Simulation summary

Q: What does MS-B86bl give for Cu4AuRh (space group F-43m, cubic)?
A: The average DOS within approximately ±0.2 eV of the Fermi level is 0.414 states/eV per atom.